When the elementary step cyclo[CCH(O)CHCH2CHCH]* → cyclo[CCH(O)CHCHCHCH]* + H* on the Ir(211) surface is calculated with rev-vdW-DF2 (remark: not checked against measurements), the reaction energy with each species adsorbed separately is -0.39 eV.
We ran rev-vdW-DF2//r2SCAN+rVV10 on Ta(NtBu)(NEt2)3 adsorbed on bare InP(110) (coverage 0.51 per nm², intact) (remark: the same calculation in r2SCAN+rVV10 missed its lab check) and found that its adsorption energy (negative if bound) is -1.23 eV.
When an O vacancy with added 2 H near the interface of amorphous SiO2 on amorphous InGaZnO4 (2.2 Å into the amorphous InGaZnO4 from interface 1) is calculated with HSE (remark: one site in one model; a metastable level; the glass itself may hold the carrier; the passivant doesn't stay bonded at the defect; includes a wider rearrangement of the stack; this method missed its lab check), the trap energy E_T − E_V for the +3/+2 transition, with respect to the a-InGaZnO4 valence band is 1.88 eV.
We ran LDA + Kubo-Greenwood on PBEsol geometries on randomly placed interstitial B atoms in Ru [P63/mmc] (12.0 per 100 lattice sites, atoms at rest, averaged over directions) (remark: not checked against measurements) and found that its ρ_res is 38.9 μΩ·cm and its specific residual resistivity of the defects ρ_0/c is 3.2 μΩ cm per % of sites.
When the second transition state in the aqueous cleavage of the B-N bond of B(OH)2-NHBH2 (a cluster model of boron nitride) by F⁻ (3 further explicit waters, etchant at 1 mol/L, associative path; at this point: B-N breaks and H transfer) is calculated with B3LYP-D4/C-PCM, the boron–nitrogen separation along the bond to the leaving group is 1.892 Å and the unsigned wavenumber of the imaginary mode is 223 cm⁻¹.
When β-IrSn4 (r2SCAN-optimized geometry) is calculated with LAK + Boltzmann transport with a constant mean free path (remark: not checked against measurements), the transverse ordinary magnetoresistance Δρ/ρ_0 (three-axis mean, B × mean free path = 100 T·nm) is 5.1 %, the transverse ordinary magnetoresistance Δρ/ρ_0 (three-axis mean, B × mean free path = 1000 T·nm) is 84 %, the relative resistivity change from orbital motion in a longitudinal magnetic field, averaged over three axes at Bℓ = 100 T nm is 2.1 % and the relative resistivity change from orbital motion in a longitudinal magnetic field, averaged over three axes at Bℓ = 1000 T nm is 24 %.
We ran PBE0-D3(BJ) on r2SCAN+rVV10 geometries on one Ne atom in hydrogenated a-SiC containing 42 atom % H (Si40C44H60 supercell) (at one supercell's bottleneck, with a closest Ne–H contact of 2.03 Å and its centre 1.37 Å from the nearest atom of the empty host) (remark: not checked against measurements; the glass is a bond-switching model) and found that its permeation barrier (highest point on the lowest-barrier path through the glass, relative to the free gas) is 0.42 eV and its diffusion barrier (highest point on the lowest-barrier path through the glass, relative to the lowest-energy site) is 0.48 eV.
When the gas-phase reaction WF5(OH) → WF4(OH) + F is calculated with a collision-limit estimate on ωB97M(2)//PBE0-D3(BJ) (remark: not checked against measurements), the log10 of an upper bound on the high-pressure rate constant in s⁻¹ at 200 °C is -33.5, the log10 of an upper bound on the high-pressure rate constant in s⁻¹ at 300 °C is -24.7 and the log10 of an upper bound on the high-pressure rate constant in s⁻¹ at 400 °C is -18.5.